First-principles data

formula  symmetry  method  result
Co2NiPt3  Cmmm, No. 65  r²SCAN  average net Bader charge per Co atom 0.60 e; average net Bader charge per Ni atom 0.38 e; average net Bader charge per Pt atom -0.53 e
Sc4Ga2Al5  P2/m, No. 10  r²SCAN  average net Bader charge per Sc atom 1.36 e; average net Bader charge per Ga atom -1.39 e; average net Bader charge per Al atom -0.53 e